r2SCAN on HSE06 geometries predicts that substitutional Ca on the Ga site neighboring substitutional Li on the Ga site in GaN (charge -2, spin 1/2, about Cs symmetry, nucleus: Ga with 4 N at 1.90 to 1.96 Å, 1.9 Å from the atom with the most spin, mean of 2 alike) has a quadrupole coupling eQVzz/h of ⁶⁹Ga of -10.2 MHz and a net spin on the atom (in its Voronoi cell) of -0.007 electrons. r2SCAN on HSE06 geometries predicts that substitutional Al on the Ga site neighboring substitutional Li on the Ga site in beta-Ga2O3 (#12) (charge 0, spin 1, on the Ga site with 4 O at a mean 1.84 Å and the Ga site with 6 O at a mean 2.00 Å, about C1 symmetry, nucleus: Ga with 4 O at 1.81 to 1.90 Å, 4.69 Å from the atom with the most spin) has a quadrupole coupling eQVzz/h of ⁶⁹Ga of -21.5 MHz and a net spin on the atom (in its Voronoi cell) of -0.007 electrons. hybrid DFT (HSE06) gives substitutional C on the O site neighboring substitutional Ga on the Al site in sapphire (Al2O3) (charge +3, spin 1/2, about C1 symmetry, nucleus: Ga with 5 O at 1.91 to 2.05 Å and 1 C at 2.12 Å, part of the defect, 2.12 Å from the atom with the most spin) a quadrupole coupling eQVzz/h of ⁶⁹Ga of 19.2 MHz, a field-gradient asymmetry η of 0.15, a net spin on the atom (in its Voronoi cell) of 0.034 electrons, a net s spin on the atom (in its PAW sphere) of 0.006 electrons, a net p spin on the atom (in its PAW sphere) of 0.018 electrons and a net d spin on the atom (in its PAW sphere) of 0.016 electrons. PBEsol on HSE06 geometries predicts that substitutional Ga on the Zr site neighboring substitutional La on the Zr site in monoclinic ZrO2 (charge -1, spin 1/2, about C1 symmetry, nucleus: Ga with 5 O at 1.91 to 2.05 Å, part of the defect, 2.89 Å from the atom with the most spin) (remark: this charge is never the stable one) has a quadrupole coupling eQVzz/h of ⁶⁹Ga of -11.5 MHz and a net spin on the atom (in its Voronoi cell) of -0.003 electrons. DD-PBE0 on HSE06 geometries gives substitutional F on the O site neighboring substitutional Ga on the Mg site in MgO (charge +1, spin 1/2, about C4v symmetry, nucleus: Ga with 5 O at 1.94 to 2.15 Å, part of the defect and with the most spin) (remark: this charge is never the stable one) a quadrupole coupling eQVzz/h of ⁶⁹Ga of -25.2 MHz and a net spin on the atom (in its Voronoi cell) of 0.421 electrons. hybrid DFT (HSE06) predicts that substitutional Ga on the Al site neighboring substitutional O on the N site in AlN (charge 0, spin 1/2, about Cs symmetry, nucleus: Ga with 3 N at 1.96 to 1.97 Å, part of the defect and with the most spin) (remark: this charge is never the stable one) has a quadrupole coupling eQVzz/h of ⁶⁹Ga of 17.0 MHz, a field-gradient asymmetry η of 0.24, a net spin on the atom (in its Voronoi cell) of 0.391 electrons, a net s spin on the atom (in its PAW sphere) of 0.140 electrons and a net p spin on the atom (in its PAW sphere) of 0.137 electrons.